{"compound": "orthorhombic-phase Hf0.5Zr0.5O2 layer contacted on both sides by tungsten (001)", "system": "added F atom (bonded to 2 Hf at 2.17 to 2.24 Å and 1 W at 2.20 Å; 2.1 Å into the orthorhombic Hf0.5Zr0.5O2 from the electrode's outer plane that the polarization points towards) at F on O's site (2.1 Å into the orthorhombic Hf0.5Zr0.5O2 from the electrode's outer plane that the polarization points towards) in a stack", "method": "r2SCAN", "remark": "one small model of the interface", "ground-state QTAIM charge of F [e]": -0.83, "change in the atom's electron count on creating its core hole, for bands within about 1 eV of the Fermi level": -0.01}
{"compound": "Ti2AlC", "space_group": "P6_3/mmc", "system": "one F atom captured by the Ti monovacancy, F with 3 Ti neighbors, one Al vacates its site to form the antisite Al_Ti", "method": "r2SCAN", "Bader charge on F [e]": -0.84, "V_Bader(F) [Å3]": 12.4}